compound  space group  system  functional  net magnetization [μB/atom]
FeCoPdRh  Pmmm  on the lattice of FeCoPdNi  DFT-PBE  1.2